Simulation summary

When VNi9In2 (space group P4/mmm) is calculated with r²SCAN, the reflectance at a wavelength of 450 nm is 62 %, the reflectance at a wavelength of 550 nm is 68 %, the reflectance at a wavelength of 633 nm is 67 % and the reflectance at a wavelength of 650 nm is 68 %. When YHf4Zn5 (space group P4/mmm) is calculated with r²SCAN, the reflectance at a wavelength of 450 nm is 53 %, the reflectance at a wavelength of 550 nm is 55 %, the reflectance at a wavelength of 633 nm is 56 % and the reflectance at a wavelength of 650 nm is 56 %. When UPb (space group I41/amd) is calculated with r²SCAN, the reflectance at a wavelength of 450 nm is 55 %, the reflectance at a wavelength of 550 nm is 56 %, the reflectance at a wavelength of 633 nm is 55 % and the reflectance at a wavelength of 650 nm is 55 %. When La3IrPt (space group C2/m) is calculated with r²SCAN, the reflectance at a wavelength of 450 nm is 40 %, the reflectance at a wavelength of 550 nm is 37 %, the reflectance at a wavelength of 633 nm is 44 % and the reflectance at a wavelength of 650 nm is 45 %. We ran r²SCAN on Ba4Ir3O10 (space group Cmce) and found that its reflectance at a wavelength of 450 nm is 16 %, its reflectance at a wavelength of 550 nm is 13 %, its reflectance at a wavelength of 633 nm is 8 % and its reflectance at a wavelength of 650 nm is 7 %. When Sr2Rh5Zn5 (space group Pmmm) is calculated with r²SCAN, the reflectance at a wavelength of 450 nm is 54 %, the reflectance at a wavelength of 550 nm is 61 %, the reflectance at a wavelength of 633 nm is 63 % and the reflectance at a wavelength of 650 nm is 63 %. When CoPd3Te8 (space group C2/m) is calculated with r2SCAN+rVV10, the reflectance at a wavelength of 450 nm is 64 %, the reflectance at a wavelength of 550 nm is 67 %, the reflectance at a wavelength of 633 nm is 69 % and the reflectance at a wavelength of 650 nm is 69 %. When La3Ni3Sn (space group P6_3/m) is calculated with r²SCAN, the reflectance at a wavelength of 450 nm is 54 %, the reflectance at a wavelength of 550 nm is 60 %, the reflectance at a wavelength of 633 nm is 61 % and the reflectance at a wavelength of 650 nm is 60 %. When Ba3Ni2Zn4 (space group C2/m) is calculated with r²SCAN, the reflectance at a wavelength of 450 nm is 55 %, the reflectance at a wavelength of 550 nm is 57 %, the reflectance at a wavelength of 633 nm is 60 % and the reflectance at a wavelength of 650 nm is 60 %. We ran r2SCAN+rVV10 on MgSn2Sb2 (space group Cmc21) and found that its reflectance at a wavelength of 450 nm is 68 %, its reflectance at a wavelength of 550 nm is 66 %, its reflectance at a wavelength of 633 nm is 65 % and its reflectance at a wavelength of 650 nm is 65 %. We ran r²SCAN on YbOs2P2 (space group I4/mmm) and found that its reflectance at a wavelength of 450 nm is 43 %, its reflectance at a wavelength of 550 nm is 39 %, its reflectance at a wavelength of 633 nm is 40 % and its reflectance at a wavelength of 650 nm is 41 %. We ran r²SCAN on ZnInP (space group R-3m) and found that its reflectance at a wavelength of 450 nm is 52 %, its reflectance at a wavelength of 550 nm is 56 %, its reflectance at a wavelength of 633 nm is 56 % and its reflectance at a wavelength of 650 nm is 56 %. When La3Au4Zn2 (space group Amm2) is calculated with r²SCAN, the reflectance at a wavelength of 450 nm is 44 %, the reflectance at a wavelength of 550 nm is 59 %, the reflectance at a wavelength of 633 nm is 66 % and the reflectance at a wavelength of 650 nm is 66 %. We ran r²SCAN on Ba3CaZn3 (space group Cmcm) and found that its reflectance at a wavelength of 450 nm is 57 %, its reflectance at a wavelength of 550 nm is 61 %, its reflectance at a wavelength of 633 nm is 65 % and its reflectance at a wavelength of 650 nm is 66 %. When ordered BaMg0.75Zn0.25 (space group P4/mmm) is calculated with r²SCAN, the reflectance at a wavelength of 450 nm is 52 %, the reflectance at a wavelength of 550 nm is 55 %, the reflectance at a wavelength of 633 nm is 51 % and the reflectance at a wavelength of 650 nm is 49 %. When Ca2MgNi3As4 (space group P-4m2) is calculated with r²SCAN, the reflectance at a wavelength of 450 nm is 35 %, the reflectance at a wavelength of 550 nm is 27 %, the reflectance at a wavelength of 633 nm is 31 % and the reflectance at a wavelength of 650 nm is 36 %.